{"compound": "amorphous Al2O3 with 7.2 OH per nm²", "system": "inhibitor layer of acetic acid (bound by AcOH + OH* → C2H3O2* + H2O), 1.11 nm² cell", "method": "r2SCAN+rVV10", "remark": "this method missed its lab check on layers' densities and losses; one patch of a glass that a learned potential made; the full layer is unfavourable at 200 °C and 100 Pa; the slab has a lower form", "saturation coverage (until sites run out or further molecules gain over 1.1 eV less than the first) [molecules per nm²]": 5.4}
{"compound": "a-GaZnO (Ga:Zn = 1:2)", "system": "O atom (neighbours Ga at 1.87 Å (which has 4 O), Ga at 1.87 Å (4 O), Ga at 1.91 Å (3 O); 3.04 Å from the defect) at an O vacancy holding one H (charge 0; as H on metal; the missing O was bonded to 1 Ga and 3 Zn; nearest metals Ga at 2.0 Å, Zn at 2.0 Å, Zn at 2.3 Å, Zn at 2.6 Å and Ga at 3.5 Å)", "method": "LAK on r2SCAN geometries", "remark": "not checked against measurements; a learned potential made the glass; this form is never the stable one in HSE06", "isotropic ¹⁷O hyperfine coupling [MHz]": -89.0, "principal ¹⁷O hyperfine value (smallest in size) [MHz]": -80.0, "principal ¹⁷O hyperfine value (middle in size) [MHz]": -80.0, "principal ¹⁷O hyperfine value (largest in size) [MHz]": -107}
{"compound": "clean (010)-oriented NiSi surface (Pnma convention, b shorter than a and c)", "system": "surface Si atom (bonded to 4 Ni and Si, and to O of the adsorbate; level with the adsorbate-free surface's top heavy atom) beside intact adsorbed EtOH, coverage 0.89 per nm²", "method": "r2SCAN ΔSCF on r2SCAN+rVV10 geometries", "remark": "its lab check passed, but had no case like this; the thin slab distorts; the surface is metastable, as it has a lower form", "core-level Si 2p3/2 binding energy (from the Fermi level, calibrated to one measured line) [eV]": 100.03, "core-level Si 2p3/2 binding-energy shift (relative to the substrate's own line) [eV]": 0.46, "initial-state part of the Si 2p3/2 shift (relative to the substrate's own line) [eV]": 0.35, "final-state (screening) part of the Si 2p3/2 shift (relative to the substrate's own line) [eV]": 0.11}
{"compound": "pristine iridium (111) substrate", "system": "surface Ir atom (bonded to 9 Ir, and to C of the adsorbate; 0.1 Å above the adsorbate-free surface's top heavy atom) beside intact adsorbed acetylacetone (enol), coverage 0.98 per nm²", "method": "r2SCAN on r2SCAN+rVV10 geometries", "Bader charge of Ir (ground state) [e]": 0.02, "Bader charge of Ir (with the core hole, counting its charge) [e]": -0.14}
{"compound": "CCHO* + O* → CCO* + OH* on Ru(101̄1)", "method": "r2SCAN+rVV10//rev-vdW-DF2", "remark": "not checked against measurements", "reaction energy (each species adsorbed separately) [eV]": 0.32}
{"compound": "amorphous In-Ga-Zn-O (In:Ga:Zn = 2:1:2)", "system": "O atom (bonded to 4 In at 2.14 to 2.28 Å), defect-free, quenched sample 4", "method": "HSE06 on r2SCAN geometries", "remark": "such values missed their lab check; a learned potential made the glass", "quadrupole coupling C_Q of ¹⁷O [MHz]": -2.11}
{"compound": "helium–silicon neutral-atom pair in isolation", "system": "lowest electronic state found, head-on collision, by centre-of-mass energy", "method": "scalar-relativistic r2SCAN", "remark": "not checked against measurements", "distance of closest approach (at 1000 eV) [Å]": 0.1648, "distance of closest approach (at 3000 eV) [Å]": 0.0822}
{"compound": "dried amorphous SiO2, with strained, exposed Si and 1.4 free OH per nm²", "system": "reaction [C6H5N]H* + HfCl4 → [C6H5N]HfCl3* + HCl at a full inhibitor layer of aniline (bound by aniline → C6H6N* + H*; 1.4 per nm²), less one molecule per cell,, 1.45 nm² cell, gas at 10 Pa", "method": "transition-state theory on r2SCAN+rVV10", "remark": "not checked against measurements; an unconfirmed saddle; one patch of a glass that a learned potential made; the slab has a lower form; with estimated vibrations", "log10 of the net rate per site in s⁻¹, ignoring competing reactions (150 °C)": -9.2, "log10 of the net rate per site in s⁻¹, ignoring competing reactions (250 °C)": -5.3, "log10 of the net rate per site in s⁻¹, ignoring competing reactions (350 °C)": -4.3}
{"compound": "SiH3(NiPr2) adsorbed on Si(100)-(2×1), with one F on each dimer atom", "system": "coverage 0.85 per nm², intact", "method": "r2SCAN+rVV10", "remark": "at best metastable, as a reacted form is lower in r2SCAN+rVV10", "shortest nonbonded distance from adsorbate Si to surface F [Å]": 3.01, "largest change in Si-H bond length on adsorption [Å]": 0.029}
{"compound": "the second transition state in the aqueous cleavage of the Si-Si bond of SiH3-SiH3 (a cluster model of silicon) by H2F3⁻", "system": "3 further explicit waters, etchant at 1 mol/L, associative path; at this point: Si-Si breaks and 2 H transfers", "method": "ωB97M-V/SMD//B3LYP-D4", "Si-Si Wiberg bond order (bond to the leaving group)": 0.12, "intrinsic atomic orbital charge on the central Si [e]": 1.04, "intrinsic atomic orbital charge on the leaving Si [e]": -0.15}
{"compound": "HfO₂ on Si(001) with an interfacial SiO₂ layer", "system": "Si atom (bonded to 1 O at 1.70 Å and 2 Si at 2.42 to 2.43 Å; 0.0 Å from the defect's centre; 0.1 Å into the Si from the Si/SiO2 interface at the channel's lower face) at a Si dangling bond (backed by two Si and one O) (charge -1; 0.1 Å into the Si from the Si/SiO2 interface at the channel's lower face) in a stack", "method": "r2SCAN ΔSCF on HSE06 geometries", "remark": "atoms' shifts narrowly missed their lab check; one small model of the interface; the frozen core made Si's shifts 12% too large in test molecules", "core-level Si 2p binding-energy shift (relative to the mean line inside the Si without the defect) [eV]": -0.50}
{"compound": "amorphous InGaZnO₄ generated with a cooling rate of 3 K/ps", "system": "O atom (bonded to 2 In and 1 Zn; 3.20 Å from the defect) at an O vacancy (charge 0; the missing O was bonded to 1 In and 2 Ga; nearest metals Ga at 1.7 Å, In at 1.9 Å, Ga at 2.4 Å, In at 3.3 Å and Ga at 3.4 Å)", "method": "HSE06 on r2SCAN geometries", "remark": "such values missed their lab check; a learned potential made the glass", "quadrupole coupling C_Q of ¹⁷O [MHz]": 5.04}
{"compound": "hydroxylated monoclinic ZrO2(-111), with 4.5 bridging OH per nm²", "system": "reaction O-H* + HfCl4 → O-HfCl3* + HCl at a full inhibitor layer of butylphosphonic acid (bound by BuPO3H2 + OH* → PC4H10O3* + H2O; 4.5 per nm²), 1.33 nm² cell", "method": "r2SCAN+rVV10", "remark": "not checked against measurements; from a constrained structure, not a true saddle; the reference layer relaxed to a lower form", "transition-state energy (relative to the separated reactants) [eV]": 3.37, "activation barrier (from the adsorbed state) [eV]": 4.69, "shift of the transition-state energy by the inhibitor (inhibited less uninhibited surface, each at its best site) [eV]": 5.73}
{"compound": "a-InGaO (In:Ga = 3:1)", "system": "Ga atom (neighbours O at 1.80, 1.86 and 1.87 Å; H at 1.62 Å; nearest metal In at 3.01 Å; 1.62 Å from the defect) at an O vacancy holding one H (charge +1; as H on metal; the missing O was bonded to 1 In and 2 Ga; nearest metals Ga at 1.7 Å, In at 2.2 Å, Ga at 2.4 Å, Ga at 2.7 Å and Ga at 3.5 Å)", "method": "r2SCAN ΔSCF", "remark": "not checked against measurements; a learned potential made the glass; without the cell's charged background, about 0.2 eV higher per unit of positive charge", "core-level Ga 2p binding-energy shift (relative to its element's mean in the defect-free film) [eV]": 0.03}
{"compound": "three-step thermal ALD of TaSi₂ with Ta(CH₃)₃Cl₂, SiHCl₃ and H₂ pulses, in that order, on Si-terminated TaSi₂(101̄2)", "system": "doses: 10 Pa for 2 s then 100 Pa for 10 s then 100 Pa for 10 s, with 5 s purges", "method": "a mean-field microkinetic model on RPBE//rev-vdW-DF2 (worse than guessing on published processes)", "remark": "this model missed its lab check; the model has no sink for the precursor's carbon, so any that stays limits growth; some by-products' volatility is assumed; saturation is unsure, as dense layers rebuild the surface; no growth of TaSi2; that may be false, as this functional puts deposition too far uphill", "net Si growth per cycle (400 °C) [atoms/nm²]": 0.00, "net Ta growth per cycle (400 °C) [atoms/nm²]": 0.00}
{"compound": "VOCl₃ + N₂H₄ → V(NH₂NH)(OH)Cl₃ (addition, gas phase)", "method": "ωB97M-V//ωB97X-D3(BJ)", "remark": "not checked against measurements", "activation enthalpy at 298 K (from separated reactants, singlet path) [kJ/mol]": 95.4}
{"compound": "the reaction MoF5* → MoF4* + F* on Si-terminated Mo3Si(110)", "method": "optB88-vdW//rev-vdW-DF2", "remark": "this method puts whole depositions too far uphill; a bond is so stretched that an adsorbate may be little more than its pieces", "reaction energy (each species adsorbed separately) [eV]": -0.73}
{"compound": "the reaction Rh(cod)(Cp)* + O* → Rh(Cp)* + cyclo[CH(O)CH2CH2CHCHCH2CH2CH]* on Rh(111)", "system": "cod: 1,5-cyclooctadiene", "method": "r2SCAN+rVV10//rev-vdW-DF2", "remark": "the same calculation in rev-vdW-DF2 missed its lab check; the path may rise further; only an estimate, as no saddle converged; the slab's lower magnetic state isn't used", "activation barrier from the separately adsorbed reactants [eV]": 1.15}
{"compound": "Pt", "space_group": "Fm3̄m", "system": "hydrogen interstitial at an intrinsic-type stacking fault with (111) fault plane", "method": "RPBE on r2SCAN geometries", "remark": "not checked against measurements", "segregation energy (on the lowest site in the fault, negative if bound) [eV]": -0.095}
{"compound": "phosphorus–bromine neutral-atom pair in isolation", "system": "lowest electronic state found, the interaction energy over the bare nuclei's repulsion", "method": "scalar-relativistic r2SCAN", "remark": "not checked against measurements", "screening function (0.5 Å apart)": 0.0707, "screening function (0.6 Å apart)": 0.0475, "screening function (0.7 Å apart)": 0.0328, "screening function (0.8 Å apart)": 0.0237, "screening function (0.9 Å apart)": 0.0176, "screening function (1 Å apart)": 0.0132}
{"compound": "amorphous In-Ga-Zn oxide (In:Ga:Zn = 1:3:2)", "system": "O atom (bonded to 3 Ga; 3.50 Å from the defect) at interstitial H (charge +1; as a hydroxyl; nearest metals Ga at 2.5 Å, Ga at 2.6 Å, In at 2.9 Å, In at 3.3 Å and Zn at 3.5 Å)", "method": "LAK on r2SCAN geometries", "remark": "such values missed their lab check; a learned potential made the glass", "quadrupole coupling C_Q of ¹⁷O [MHz]": 5.03}
{"compound": "aqueous conversion of [SnCl(OH)(H2O)2] (seesaw, singlet) to [SnCl(OH)] (bent, singlet)", "system": "balanced by liquid water", "method": "ωB97M-V/SMD//B3LYP-D4 with no outer waters", "remark": "not checked against measurements", "standard Gibbs energy change at 25 °C [kJ/mol]": 11.1}
{"compound": "C₆H₁₀NO₆⁺ = C₆H₉NO₆ + H⁺ in aqueous solution", "system": "ligand, in any protonation state: nitrilotriacetate", "method": "PBE0-D3(BJ)/SMD//B3LYP-D4 with 12 explicit outer waters", "remark": "the method's mean absolute error on like measurements is 1.6 log units; a structure keeps a stray imaginary mode", "pKa at 25 °C": -0.1}
{"compound": "amorphous HfO₂ with 6.7×10¹⁴ OH/cm²", "system": "reaction [C4H4N]* + HfCl4 → Cl* + [C4H4N]HfCl3 at a full inhibitor layer of pyrrole (bound by pyrrole + OH* → C4H4N* + H2O; 3.3 per nm²), less one molecule per cell,, 1.19 nm² cell", "method": "optB88-vdW//r2SCAN+rVV10", "remark": "not checked against measurements; in the adsorbed product the ligand only bridges to the surface; one patch of a glass that a learned potential made", "reaction energy (from the separated reactants to the adsorbed products) [eV]": -1.06}